| Formula | Symmetry | System | Theory | Remark | Result |
|---|---|---|---|---|---|
| ordered CuSn0.5Ge0.5O3 | R3 | - | LDA | - | theoretical energy band gap 0.00 eV |
| RuRh | P3m1 | - | MACE-MPA-0 (machine-learned potential) | - | formation enthalpy 0.01 eV per atom |
| AlGa2AuP4 | Pm | - | PET-OMat-S (machine-learned potential) | - | bulk modulus B 77 GPa |
| ordered MoSe0.25S1.75 | Cm | - | PBE+D3(BJ) | - | formation enthalpy -0.96 eV per atom |
| Ga2Al7P3As6 | Cm | under uniaxial strain of -1.5% in the [100] direction | PBEsol | - | d_max from As to its first coordination shell 2.455 Å; strain averaged over the two transverse directions 0.390 % |
| HgZn5S6 | P3m1 | - | PBEsol | - | volume per atom 20.2 Å³/atom |
| TaBi2PO8 | Cm | - | PBE | - | density 8.323 g/cm^3; average nearest-neighbor distance ⟨d_NN⟩ 1.885 Å; a-axis length 14.37 Å; lattice constant b 3.895 Å; unit cell dimension c 5.429 Å; lattice parameter β (conventional cell) 95.44 degrees |
| ZnSnO2 | P4mm | - | HSE06@PBE | - | theoretical energy band gap 1.57 eV |
| HgZn2STe2 | P3m1 | - | PBEsol | - | volume per atom 26.9 Å³/atom |
| AlPtRhFe | Pmmm | under uniaxial strain of +3% in the [010] direction | PBEsol | - | electronic density of states near the Fermi level (within about 0.2 eV) 0.824 states/eV per atom; ⟨v_F⟩ 2.798 10⁵ m/s; electron spin polarization in an energy window around E_F -75.46 %; maximum spin magnetic moment on a single atom 3.000 μ_B; energy difference ΔE with respect to the unstrained lattice 6.387 meV atom⁻¹; σ (uniaxial, tension positive) 5.303 GPa |
| AlIn2Sb3 | I-4m2 | +1% (001) biaxial strain, out-of-plane dimension fixed | PET-OMat-S (machine-learned potential) | without LO-TO splitting | highest-frequency Γ mode without LO–TO splitting 285 cm-1 |
| NbVO4 | Pmmm | - | PBE | - | magnetic moment 0.28 μB/atom |